Computed values

zirconium monosulfide [P4/nmm], (100) in-plane biaxial strain of +2%, no out-of-plane cell relaxation
functional: DFT-LDA
calculated E_g: 0.00 eV
experiment: unstrained ZrS (NaCl type, Fm-3m): band gap = 0 eV (a metal, no gap)

TiMoSeS [P3m1], -1.5% uniaxial strain parallel to [11-20]
functional: GGA-PBEsol
calculated E_g: 0.00 eV

TiTa2Nb3N6 [P3m1]
functional: rev-vdW-DF2
calculated E_g: 0.00 eV

Al₃PAs₂ [P3m1], at 4 gigapascals
functional: PBE0
calculated E_g: 2.70 eV

GeBi₂Te₄ [I-4m2]
functional: PBE0
remark: doubtful: the step to a band edge, which was taken from another method's bands, may not hold here
calculated E_g: 0.93 eV
experiment: GeBi2Te4 (R-3m): band gap = 0.18 eV

Ba2CuS3 [P-6]
functional: GGA-PBEsol
calculated E_g: 0.00 eV

ordered Cd₀.₅Zn₀.₅O [P-4m2], +1% biaxial strain parallel to (100)
functional: GGA-PBE
calculated E_g: 0.00 eV

BeZnSTe [Cm], (001) in-plane biaxial strain of +1.6%, no out-of-plane cell relaxation
functional: HSE06@PBE
calculated E_g: 2.63 eV